DFT results

rev-vdW-DF2 predicts that cyclo[CH$_2$CH$_2$CH$_2$CH$_2$CH]* + * → cyclo[CH$_2$CH$_2$CH$_2$CHCH]* + H* over Ru(10-15) has a C-H distance in the transition state (breaking bond) of 1.47 Å, a magnitude of the transition state's imaginary frequency (rigid slab) of 751 cm-1, a net Bader charge on the adsorbate in the transition state of -0.23 e and a zero-point correction to the forward barrier of -0.09 eV.
rev-vdW-DF2 predicts that cyclo[CH(O)CHCHCHCHCH]* + * → cyclo[CCHCH(O)CHCHCH]* + H* over Rh(211) has a C-H distance in the transition state (breaking bond) of 1.74 Å, a magnitude of the transition state's imaginary frequency (rigid slab) of 764 cm-1, a net Bader charge on the adsorbate in the transition state of -0.60 e and a zero-point correction to the forward barrier of -0.17 eV.